DFT results

[DFT-r2SCAN] Ti₂Pd₃ [Cmcm], (110) surface plane, 4.4 Å slab: surface energy = 1.83 J/m2
[DFT (LDA)] Ru₂CuAl₃ [P4/nmm], (100) surface plane, 6.3 Å slab: density of states within about 0.2 eV of the Fermi level = 0.498 states/eV per atom
[HISS+SOC] La₂AlSi [Pmc2₁], (010) surface plane, 12.1 Å slab: theoretical band gap = 0.00 eV
[DFT (LDA)] B₂NAs [C2], two-dimensional structure, 2-layer slab: theoretical band gap = 1.40 eV
[DFT (LDA)] Ir₄Ni₅ [I4/mmm], (100) surface plane, 7.8 Å slab: work function = 4.46 eV
[r²SCAN+D3(BJ)-ATM] In₂Al₄N₃P₃ [P3m1], neutral Vac_N defect (site 2 of 3), 48 atoms/cell (remark: doubtful: the moment doesn't fit the electron count, so bands are partly filled on this k-mesh): net spin moment of the cell = 0.778 μB, largest spin moment on one atom = 0.036 μB
[PET-OMat-S (machine-learned potential)] La₂Pd₂Pt₂AgGa₃ [I2₁2₁2₁]: bulk modulus = 97 GPa
[DFT (LDA)] Ba₄RhAs [P1̄]: density of states within about 0.4 eV of the Fermi level = 0.594 states/eV per atom
[HISS] La₈Ru₃Pt₂ [P1̄], neutral Pt_Ru defect (6-fold site), 26 atoms/cell: density of states within about 0.4 eV of the Fermi level = 0.562 states/eV per atom
[optB88-vdW] KHO [P2₁/c], (010) surface plane, 3.9 Å slab (remark: doubtful: it includes the strain energy of another functional's geometry): surface energy = 0.38 J/m2
[DFT-PBEsol] γ-manganese dioxide [C2/m], (001) surface plane, 6.0 Å slab (remark: not the ground state): largest spin moment on one atom = 2.558 μB
[DFT-r2SCAN] MgSc3In2, (110) film, about 8 Å thick, with Tl for the outermost In: work function = 4.03 eV
[DFT-r2SCAN] HfZn₂Ga₂ [Cmcm], (110) surface plane, 7.6 Å slab: work function = 4.02 eV
[vdW-DF] Na₂ScSbSe₄ [P2/m]: shear modulus (Hill average) = 23.64 GPa, Young's modulus (Hill average) = 58.69 GPa, Poisson's ratio (Hill average) = 0.241, longitudinal speed of sound in a polycrystal = 4.069 km/s, transverse speed of sound in a polycrystal = 2.376 km/s, elastic Debye temperature = 264.1 K
[r²SCAN+SOC] Hf₂NbSb [P4/mmm]: density of states within about 0.4 eV of the Fermi level = 0.629 states/eV per atom
[vdW-DF3-opt1] Hf₃RhCu₂, (110)-oriented film, roughly 9 Å in thickness, corresponding to a {110} face of the cubic parent: density of states within about 0.2 eV of the Fermi level = 0.898 states/eV per atom